ZrZn3 (P6_3/mmc) / r2SCAN / lattice parameter along the a axis 5.857 angstrom / cell parameter along the c axis 4.311 angstrom / ρ 7.452 g/cm3 / nearest-neighbor distance averaged over all atoms 2.707 angstrom / minimum nearest-neighbour distance 2.674 angstrom
strontium peroxide (SrO2) (Cmcm), sodium replacing strontium (NaSr), 1 in every 16 substituted / PBEsol / lattice parameter along the a axis 5.139 angstrom / lattice parameter b 8.153 angstrom / cell parameter along the c axis 4.856 angstrom / mean distance between the dopant and its 8 nearest neighbours 2.542 angstrom / volume change per atom -0.401 %
Ti2WGe2 (P4/mbm), hafnium replacing titanium (HfTi), 1 in every 12 substituted / r2SCAN / lattice parameter along the a axis 6.647 angstrom / cell parameter along the c axis 3.541 angstrom / mean distance between the dopant and its 6 nearest neighbours 2.706 angstrom / volume change per atom 1.086 %
Na2TlBiI6 (R3) / r2SCAN / lattice parameter along the a axis 8.096 angstrom / cell parameter along the c axis 22.37 angstrom
AgAl4 (I4/m), tin replacing aluminum (SnAl) (site 1 of 2), 1 in every 32 substituted / PBEsol / lattice parameter along the a axis 6.407 angstrom / cell parameter along the c axis 4.052 angstrom / mean distance between the dopant and its 12 nearest neighbours 2.956 angstrom / volume change per atom 1.551 %
TaIrRhZn (I-4m2) / r2SCAN / lattice parameter along the a axis 4.102 angstrom / cell parameter along the c axis 6.972 angstrom
Mg2La3Au3Sn (Amm2), Ga substituting for Mg, 1 in 8 / r2SCAN / lattice parameter along the a axis 4.337 angstrom / lattice parameter b 13.26 angstrom / cell parameter along the c axis 7.874 angstrom / mean distance between the dopant and its 12 nearest neighbours 3.240 angstrom / volume change per atom -0.710 %
Pd2InF8 (C2/m), chlorine replacing fluorine (ClF) (site 3 of 3), 1 in every 24 substituted / r2SCAN / lattice parameter along the a axis 9.165 angstrom / lattice parameter b 6.935 angstrom / cell parameter along the c axis 4.954 angstrom / mean distance between the dopant and its 2 nearest neighbours 2.339 angstrom / volume change per atom 4.199 %
Nb2Ni2GeSi (Pmc21) / r2SCAN / lattice parameter along the a axis 3.707 angstrom / lattice parameter b 7.119 angstrom / cell parameter along the c axis 6.260 angstrom / ρ 8.121 g/cm3 / nearest-neighbor distance averaged over all atoms 2.423 angstrom / minimum nearest-neighbour distance 2.276 angstrom
YAsSe (Pnma) / PBEsol / lattice parameter along the a axis 17.30 angstrom / lattice parameter b 3.858 angstrom / cell parameter along the c axis 3.881 angstrom / ρ 6.225 g/cm3 / nearest-neighbor distance averaged over all atoms 2.760 angstrom / minimum nearest-neighbour distance 2.565 angstrom
In3BN4 (P-43m), beryllium replacing boron (BeB), 1 in every 8 substituted / r2SCAN / lattice parameter along the a axis 4.654 angstrom / mean distance between the dopant and its 4 nearest neighbours 1.819 angstrom / volume change per atom 0.851 %
Ni6Zn2C (Fm-3m) / r2SCAN / lattice parameter along the a axis 7.226 angstrom
In2AlSb3 (Imm2) / HSE06 / lattice parameter along the a axis 4.538 angstrom / lattice parameter b 13.60 angstrom / cell parameter along the c axis 6.415 angstrom / ρ 5.216 g/cm3 / nearest-neighbor distance averaged over all atoms 2.725 angstrom / minimum nearest-neighbour distance 2.669 angstrom
V12Al3Ge (Pmmm) / r2SCAN / lattice parameter along the a axis 4.691 angstrom / lattice parameter b 4.746 angstrom / cell parameter along the c axis 9.752 angstrom
B7N4P3 (Imm2) / r2SCAN / lattice parameter along the a axis 2.852 angstrom / lattice parameter b 2.852 angstrom / cell parameter along the c axis 28.24 angstrom
Fe2Pt5Ge (Pbam) / PBEsol / lattice parameter along the a axis 5.436 angstrom / lattice parameter b 10.66 angstrom / cell parameter along the c axis 3.930 angstrom